Crystal	Symmetry	Theory	Remark	Result	experiment
CsFeF6	R-3m	DFT-PBEsol	-	VRH shear modulus G 5.24 GPa; E_Hill 13.88 GPa; elastic tensor component C11 22.85 GPa; elastic tensor component C12 9.63 GPa; elastic tensor component C13 5.88 GPa; elastic tensor component C33 30.35 GPa	-
GePtSrZn₂	I4mm	PET-OMat-S (machine-learned potential)	-	VRH shear modulus G 25.21 GPa; E_Hill 67.46 GPa; elastic tensor component C11 105.0 GPa; elastic tensor component C12 33.37 GPa; elastic tensor component C13 60.84 GPa; elastic tensor component C33 114.4 GPa	-
Fe₂HfPd₉	P-3m1	MACE-MPA-0 (machine-learned potential)	not the ground state	VRH shear modulus G 75.58 GPa; E_Hill 197.6 GPa; frequency of the highest optical mode at Γ in the computed cell 218.2 cm⁻¹; E_mix (ref. FePd₃ and HfPd₃, both Pm-3m) 8.278 meV atom⁻¹; isotropic Poisson ratio (VRH) 0.307; polycrystalline longitudinal sound velocity 4.917 km s⁻¹	-
Bi₆Mg₄O₁₃	Amm2	MACE-MPA-0 (machine-learned potential)	-	VRH shear modulus G 29.24 GPa; E_Hill 73.62 GPa; isotropic Poisson ratio (VRH) 0.259; polycrystalline longitudinal sound velocity 3.558 km s⁻¹; S-wave velocity of the polycrystalline material 2.029 km s⁻¹; Debye temperature from elastic constants 267.3 K	-
C₂Ge₃Sn₃	Cm	PET-OMat-S (machine-learned potential)	-	VRH shear modulus G 35.25 GPa; E_Hill 90.88 GPa; isotropic Poisson ratio (VRH) 0.289; calculated Vickers hardness (empirical relation) 5.323 GPa; polycrystalline longitudinal sound velocity 4.474 km s⁻¹; S-wave velocity of the polycrystalline material 2.437 km s⁻¹	-
AgAlSc₄Se₈	P-42m	SevenNet-l3i5 (machine-learned potential)	-	VRH shear modulus G 6.66 GPa; E_Hill 16.94 GPa; elastic tensor component C11 22.06 GPa; elastic tensor component C12 10.66 GPa; elastic tensor component C13 7.52 GPa; elastic tensor component C33 17.13 GPa	-
NbNi	Cmcm	MACE-MPA-0 (machine-learned potential)	-	VRH shear modulus G 32.66 GPa; E_Hill 92.16 GPa; isotropic Poisson ratio (VRH) 0.411; polycrystalline longitudinal sound velocity 5.014 km s⁻¹; S-wave velocity of the polycrystalline material 1.950 km s⁻¹; Debye temperature from elastic constants 268.9 K	NbNi (amorphous): Young's modulus 129 GPa
Co₂HfSc₃	Fmm2	SevenNet-0 (machine-learned potential)	-	VRH shear modulus G 5.27 GPa; E_Hill 15.45 GPa; isotropic Poisson ratio (VRH) 0.465; polycrystalline longitudinal sound velocity 3.523 km s⁻¹; S-wave velocity of the polycrystalline material 0.904 km s⁻¹; Debye temperature from elastic constants 116.2 K	-
SiV₅	Cmmm	PET-MAD-S 1.6 (machine-learned potential)	-	VRH shear modulus G 64.57 GPa; E_Hill 172.5 GPa; isotropic Poisson ratio (VRH) 0.336; polycrystalline longitudinal sound velocity 6.629 km s⁻¹; S-wave velocity of the polycrystalline material 3.296 km s⁻¹; Debye temperature from elastic constants 466.3 K	-
AgCl₄K₃	Cmmm	DFT-PBEsol	-	VRH shear modulus G 8.10 GPa; E_Hill 21.06 GPa; isotropic Poisson ratio (VRH) 0.299; polycrystalline longitudinal sound velocity 3.184 km s⁻¹; S-wave velocity of the polycrystalline material 1.705 km s⁻¹	-
PbCd3TeSSe2	Cm	DFT-PBEsol	-	VRH shear modulus G 10.98 GPa; E_Hill 29.25 GPa; isotropic Poisson ratio (VRH) 0.332; polycrystalline longitudinal sound velocity 2.680 km s⁻¹; S-wave velocity of the polycrystalline material 1.344 km s⁻¹	-
HfRu2Si	Fm-3m	DFT-r2SCAN	-	VRH shear modulus G 123.7 GPa; E_Hill 318.5 GPa; elastic tensor component C11 453.9 GPa; elastic tensor component C12 147.6 GPa; elastic tensor component C44 107.2 GPa	-